DFT results

## Ti$_5$Co$_{11}$ (#99)
PBEsol results
cell volume per atom: 11.5 Å³/atom

## PbSiGe2 (R3m), -3% uniaxial strain along [1-100]
PW91 results
cell volume per atom: 27.5 Å³/atom

## In$_2$GaAs$_3$ (#156), (0001) biaxial strain, ε = +3%
r²SCAN+D4 results
cell volume per atom: 27.4 Å³/atom

## Au$_2$AgIn$_2$ (#156), at p = 4 GPa
PBE+D3(BJ) results
cell volume per atom: 19.3 Å³/atom